First-principles data

Compound, Space group, System, Method, Volume [Å³/atom]
Cd4Zn2S5Te, P3m1, at 2 GPa, r²SCAN+D3(BJ), 23.8